Compound; Space group; System; Functional; Remark; Result
rhombohedral alumina (Al2O3); R3m, no. 160; neutral O monovacancy (site 2 of 3), cell size N_atoms = 35; DFT (r2SCAN); -; "mean radial displacement of the defect's first coordination shell (positive outward) -0.102 Å; maximum host-atom displacement 0.653 Å"
alpha-ThSi2-type lanthanum disilicide; -; -; DFT-PBE; -; cell volume per atom 21.7 Å³/atom
monoclinic TaWMoS6; Cm, no. 8; neutral antisite W on the S sublattice (site 5 of 6), 27-atom simulation cell, with respect to the elemental phases; PET-OMat-S (machine-learned potential); doubtful: it includes the strain energy of another functional's geometry; formation enthalpy 5.03 eV
rhombohedral Pt3PdBi8; R-3, no. 148; -; DFT-PBE; -; "unit-cell parameter a 9.675 Å; c 11.75 Å; density 12.36 g/cm^3; mean nearest-neighbor separation 2.812 Å; min. internuclear distance 2.808 Å"
orthorhombic HInO2; Pmn21, no. 31; neutral F interstitial, cell size N_atoms = 32; r2SCAN+D3(BJ)-ATM; -; "net spin magnetisation per cell 1 μB; maximum spin magnetic moment on a single atom 0.309 μB"
hexagonal ThCu2; P6/mmm, no. 191; (10-11)-oriented surface, thickness t = 10.1 Å; r2SCAN+SOC; -; DOS within ~0.2 eV of EF 0.795 states/eV per atom
A15 Nb3Ga; -; -; LDA (VWN); -; DOS within ~0.4 eV of EF 1.304 states/eV per atom
cubic Ca3Sr; Pm-3m, no. 221; -; DFT-PBEsol; -; DOS within ~0.2 eV of EF 1.253 states/eV per atom